First-principles data

beta-silicon nitride (P6_3/m), O_i–C_N center, charge 0, spin 1/2, on the N site with 3 Si at a mean 1.74 Å, about Cs symmetry, nucleus: N with 3 Si at 1.73 to 1.75 Å, 3.38 Å from the atom with the most spin, mean of 2 alike by HSE06 -> ¹⁴N Fermi contact hyperfine constant 5.06 MHz, axial part b of the ¹⁴N hyperfine interaction (A∥ = a_iso + 2b) 0.90 MHz, C_Q(¹⁴N) -2.37 MHz, EFG asymmetry (V_xx − V_yy)/V_zz 0.05, atomic spin population (Voronoi partitioning) 0.016 electrons, s-projected spin magnetization within the atom's PAW sphere 0.002 electrons